compound	space group	case	method	remark	workfunction [eV]	experiment
GaO (gallium monoxide)	-	(110)-oriented film, slab thickness of about 9 Å	HSE06	-	5.20	-
Ru7Co (11-20) surface	P-6m2, no. 187	t_film = 6.7 Å	r2SCAN	doubtful	4.36	-
Co3Ni2 (10-11) surface	R-3m, no. 166	t_film = 8.5 Å	r2SCAN	-	4.59	-
AuAl	Pnma	(010) surface, 3.5 Å film	LDA+SOC	-	4.55	-
Rh (rhodium)	-	(001)-oriented film, slab thickness of about 9 Å	LDA	-	5.48	-
MnRhCoSi (110) surface	F-43m, no. 216	t_film = 4.1 Å	HSE06	doubtful	4.37	-
Zr4NbPd3	-	(110)-oriented film, slab thickness of about 7 Å	HISS+SOC	-	4.03	-
Sr3Zn2Sn4 (110) surface	C2/m, no. 12	t_film = 8.7 Å	LDA	doubtful	2.93	-
TaFe	Pm-3m	(110) surface, 6.4 Å film	HISS	doubtful	4.57	-
InSn2	-	(001)-oriented film, slab thickness of about 7 Å	r2SCAN	-	4.03	-
Zr3Mn3Ge2Si	-	(10-10) film, about 11 Å thick (on the ordered crystal's own axes), with Ga for the outermost Ge	r2SCAN	-	3.67	-
rutile tungsten dioxide (101) surface	P42/mnm, no. 136	t_film = 4.7 Å	r²SCAN+SOC	-	3.87	WO2 (P21/c): work function = 4.95 eV
Sc3Hf2N4 (001) surface	C2/m, no. 12	t_film = 6.7 Å	HSE06	-	3.66	-
SnGe7C2	I-4m2	(100) surface, 5.6 Å film	LDA	doubtful: the cells may differ in a second way, such as a distortion that only some of them made, so their differences needn't come from the stated change	4.73	-
ScAgTe2O8 (010) surface	Cmmm, no. 65	t_film = 10.7 Å	PBEsol	-	5.85	-
Ca2Zn3Al (010) surface	Cm, no. 8	t_film = 6.7 Å	LDA	-	3.69	-
Sc4SiSe3 (100) surface	I4/mmm, no. 139	t_film = 8.1 Å	HSE06	-	3.14	-
rock-salt indium arsenide (001) surface	-	t_film = 11.3 Å	HSE06	-	4.70	InAs (zincblende, F-43m): work function = 4.55 eV
Ti8ZnSb2 (110) surface	C2/m, no. 12	t_film = 7.8 Å	PBEsol	-	3.87	-
CuAl2-type dichromium boride (101) surface	-	t_film = 6.5 Å	MVS	-	4.26	Cr2B (phase not stated): work function = 2.58 eV (298 K)
Zr2O	-	(010)-oriented film, ca. 8 Å thick, outermost zirconium exchanged for tin	HSE06	-	4.16	-
Ni2AuIn4	-	(10-11)-oriented film, thickness ≈ 7 Å, indices referred to the ordered cell, Bi substituted for the outermost In	r2SCAN	-	4.23	-
Hf2CSe (11-20) surface	R3m, no. 160	t_film = 6.8 Å	HSE06	-	3.77	-
ZrInSeS (11-20) surface	R3m, no. 160	t_film = 7.2 Å	HSE06	-	4.07	-